Calculated properties

Within LAK on r2SCAN geometries, an O atom (bonded to 3 In and 1 Zn; 3.05 Å from the defect) at an O vacancy holding one H (charge -1; as H on metal; the missing O was bonded to 3 In; nearest metals In at 1.7 Å, In at 1.9 Å, In at 2.2 Å, In at 3.3 Å and In at 3.7 Å) in a-InZnO (In:Zn = 2:1) (remark: such values missed their lab check; a learned potential made the glass; it may ionize in a larger cell; metals trap two of the electrons, and in HSE06 such forms are almost never as stable as charge +1; the sign means little, as η is near 1) is found to have a ¹⁷O quadrupolar coupling constant C_Q of 0.88 MHz.

Within binary-encounter-Bethe (BEB) theory on G0W0 levels//ωB97X-D3(BJ), gaseous AlCl2(OiPr) (name: dichloro(isopropoxo)aluminium) (remark: not checked against measurements) is found to have an electron-impact ionization rate constant (Maxwellian EEDF, T$_{e}$ = 2 eV) of 2.7e-16 m³/s, an electron-impact ionization rate constant (Maxwellian EEDF, T$_{e}$ = 3 eV) of 2.8e-15 m³/s, an electron-impact ionization rate constant (Maxwellian EEDF, T$_{e}$ = 5 eV) of 2.2e-14 m³/s and an electron-impact ionization rate constant (Maxwellian EEDF, T$_{e}$ = 10 eV) of 1.3e-13 m³/s.